Computed values

niobium in Im-3m, #229 (under (001)[100] shear, all other stress components relaxed) was studied in r2SCAN meta-GGA (remark: the structure may change to another form before the highest stress), where its shortest Nb–Nb bond length at peak stress among bonds present in the unstrained crystal equals 2.65 Å and its largest separation of initially neighboring niobium atoms at the highest stress reached equals 3.51 Å.